DFT results

gaseous NSi2H6 (name: disilylaminyl radical) was studied in PBE0-D3(BJ)//ωB97X-D3(BJ) (remark: not checked against measurements), where its vertical ionization energy equals 9.59 eV, its adiabatic ionization energy (the cation is rearranged) equals 5.86 eV, its vertical electron affinity equals 2.31 eV and its anion vertical detachment energy equals 3.27 eV. Interstitial Ti in β-Si3N4 (P63/m) (charge +1, spin 3/2, about S6 symmetry, nucleus: Si with 4 N at 1.73 to 1.74 Å, 4.53 Å from the atom with the most spin, mean of 6 alike) was studied in HSE06 hybrid DFT (remark: the isotropic part lacks core polarization), where its principal ²⁹Si hyperfine value (smallest in size) equals -0.39 MHz, its principal ²⁹Si hyperfine value (middle in size) equals -0.70 MHz and its principal ²⁹Si hyperfine value (largest in size) equals -0.87 MHz. The initial uptake of MoO2Br2 after the inhibitor acetylacetone (enol) (100 Pa; a layer with a one-molecule gap in each cell wherever it stays) on bare Mo(110) versus amorphous Si3N4 with 4.3 NH2 and 4.3 NH per nm² (precursor supplied at 10 Pa) was studied in transition-state theory on rev-vdW-DF2//r²SCAN+rVV10 (no better than guessing on published processes) (remark: this method missed its lab check on sticking probabilities; first steps on ideal surfaces, not a film's selectivity; one patch of a glass that a learned potential made; the slab has a lower form; this approach missed its lab check on selectivity; uptake on Mo(110) may be too high), where its log10 of the uptake rate on Mo(110) over that on Si3N4 (250 °C) equals 0.0, its log10 of the uptake rate on Mo(110) over that on Si3N4 (400 °C) equals 0.1 and its log10 of the uptake rate on Mo(110) over that on Si3N4 (550 °C) equals 0.3. Within rev-vdW-DF2, the conversion of adsorbed Ti(NH)I4 to adsorbed Ti(HI)NI3 on the N/Ti-terminated TiN(100) surface (remark: this method puts whole depositions too far uphill) is found to have a reaction energy (each species adsorbed separately) of 1.25 eV. Within transition-state theory on r²SCAN+rVV10, acetylacetone (enol) adsorbed on clean (111) surface of platinum (cell footprint 1.07 nm²) (remark: its electronic state is in doubt) is found to have a Arrhenius activation energy of molecular desorption (250 °C) of 1.48 eV, a log10 of the prefactor of molecular desorption in s⁻¹ (250 °C) of 19.4, a log10 of the rate constant of molecular desorption in s⁻¹ (150 °C) of 1.7, a log10 of the rate constant of molecular desorption in s⁻¹ (250 °C) of 5.1, a log10 of the rate constant of molecular desorption in s⁻¹ (350 °C) of 7.4 and a log10 of the rate constant of molecular desorption in s⁻¹ (450 °C) of 9.0. Within detailed balance with unit sticking on optB88-vdW//rev-vdW-DF2, AlCl on the (321) surface of molybdenum (remark: the same calculation in rev-vdW-DF2 missed its lab check on binding energies) is found to have a log10 of the desorption rate constant in s⁻¹ (200 °C) of -20.1, a log10 of the desorption rate constant in s⁻¹ (300 °C) of -13.8 and a log10 of the desorption rate constant in s⁻¹ (400 °C) of -9.4. Zr-for-Al substitution at the (21-30) 180° domain wall of wurtzite-structure AlN (IDB*-type boundary kinked every 2½ cells, advancing by displacement of its kinks, defect in the +1 charge state, 82 Å² of wall per defect) was studied in r²SCAN on r²SCAN+rVV10 geometries (remark: not checked against measurements), where its barrier for the same area of wall without the defect equals 1.027 eV. Within GGA-PBEsol, the band of the antisymmetric N-C stretch of CH3 bonded to N (mixed with the skeletal bend at Hf bonded to three N and O; 3 modes per cell) at the reacting site after the step O-H* + Hf(NMe2)4 → O-Hf(NMe2)3* + HNMe2 on (2×1)-reconstructed Ge(100) surface with each dimer capped by one OH and one H and all OH on the same side of the row (cell covering 1.3 square nanometres) (remark: the product may have lower forms) is found to have a harmonic wavenumber (intensity-weighted mean) of 1172 cm-1. the (111) face of iridium with one nitrogen atom incorporated substitutionally in its first atomic layer (nitrogen relaxes away from the ideal site) was studied in rev-vdW-DF2 (remark: metastable, as the impurity lies lower away from the site), where its height of N above the clean surface's top atoms equals 1.20 Å, its displacement of N from the lattice site equals 2.22 Å, its distance from N to the nearest Ir equals 1.85 Å, its Bader charge of N equals -0.59 e and its largest displacement of a host atom equals 0.13 Å. Within HSE06 hybrid DFT, wurtzite AlN alloyed with Nd at 8.33% of the cation sites (σ = 0, single SQS configuration, Al44Nd4N48) (remark: not checked against measurements) is found to have a lattice constant a of 3.177 Å and a lattice constant c of 5.051 Å. layered hexagonal AlN (layers constrained to be planar) with 16.7% of the cations replaced by Y atoms that fill adjacent basal planes one after another (no applied stress or strain, modeled with an Al40Y8N48 cell) was studied in r²SCAN+rVV10, where its volume per cation site equals 22.06 Å³ and its c/a ratio equals 1.242. Within r²SCAN+rVV10, the band of the bend of OH bonded to Si (mixed with the rock of CH3 bonded to N; 2 modes per cell) at the reacting site after the step O-H* + O-Hf(C5H5)(NMe2)2* → (O)2Hf(C5H5)(NMe2)* + HNMe2 (earlier: HfCp(NMe2)3 binds at O-H and loses NMe2 as HNMe2) on amorphous SiO2 surface model (OH coverage = 4.1 nm⁻²) (cell covering 1.5 square nanometres) (remark: one small patch, and a learned potential made the glass; the product may have lower forms) is found to have a share of the named motion in the band of 72 %. An O atom (bonded to 1 In, 1 Ga and 1 Zn; 2.69 Å from the defect) at interstitial H (charge +1; as a hydroxyl; nearest metals Ga at 2.6 Å, In at 2.6 Å, Zn at 2.6 Å, Zn at 2.9 Å and Ga at 3.2 Å) in InGaZnO4 in the amorphous state was studied in LAK on r²SCAN geometries (remark: such values missed their lab check; a learned potential made the glass; includes a lasting rearrangement of the glass; the sign means little, as η is near 1), where its quadrupole coupling C_Q of ¹⁷O equals 4.18 MHz. An O atom (bonded to 1 In, 1 Ga and 1 Zn; 3.82 Å from the defect) at an O vacancy (charge +2; the missing O was bonded to 3 In and 1 Ga; nearest metals Ga at 2.2 Å, In at 2.3 Å, In at 2.4 Å, In at 2.5 Å and Zn at 3.2 Å) in amorphous InGaZnO_x (In/Ga/Zn molar ratio 3/1/2) was studied in HSE06 on r²SCAN geometries (remark: such values missed their lab check; a learned potential made the glass), where its quadrupole coupling C_Q of ¹⁷O equals 4.24 MHz. Within r²SCAN+rVV10//rev-vdW-DF2, HCOOH adsorbed on Ni(111) (remark: the same calculation in rev-vdW-DF2 missed its lab check) is found to have an adsorption energy (negative if bound) of -0.84 eV and a formation energy (against H2O(g), CH4(g) and H2(g)) of 1.41 eV. A Ga atom (with a share of the trapped electrons; neighbours O at 1.83, 1.87 and 1.96 Å; nearest metal Ga at 2.48 Å; 2.41 Å from the defect) at an O vacancy holding one H (charge -1; as H on metal; the missing O was bonded to 2 Ga and 1 Zn; nearest metals Ga at 1.9 Å, Zn at 1.9 Å, Ga at 2.4 Å, Zn at 3.2 Å and Ga at 3.3 Å) in amorphous Ga-Zn oxide (Ga:Zn = 1:1) was studied in r²SCAN ΔSCF (remark: not checked against measurements; a learned potential made the glass; metals trap two of the electrons, and in HSE06 such forms are almost never as stable as charge +1; without the cell's charged background, about 0.2 eV higher per unit of positive charge), where its core-level Ga 2p binding-energy shift (relative to its element's mean in the defect-free film) equals -0.65 eV.